iridium (P6$_{3}$/mmc), (0001) surface plane, 15.5 Å slab by HSE06 => E$_{vac}$ − E$_{F}$ 5.76 eV; vs observed: Ir (Fm-3m): work function 5.3 eV (clean surface in vacuum)
titanium tantalum antimonide Ti$_{5}$TaSb$_{2}$ (P-4m2), neutral missing Sb atom, 32-site supercell by HSE06 => average DOS within approximately ±0.4 eV of the Fermi level 0.869 states/eV per atom
rhodium cobalt nitride RhCo$_{3}$N (Pm-3m), O substitutional on N, 1 in every 8 substituted by r2SCAN => average DOS within approximately ±0.4 eV of the Fermi level 0.885 states/eV per atom, spin polarization P close to the Fermi level -81.13 %, cell spin magnetic moment 51.67 μ_B, maximum local spin moment 1.846 μ_B
AgGaTe2 (R3m) by r2SCAN => unit-cell edge length a 4.477 angstrom, lattice constant c 21.66 angstrom, calculated density 5.735 g/cc, average nearest-neighbor distance 2.646 angstrom, shortest nearest-neighbor distance 2.542 angstrom; vs observed: AgGaTe2 (chalcopyrite, I-42d): density 6.05 g/cm³ (X-ray)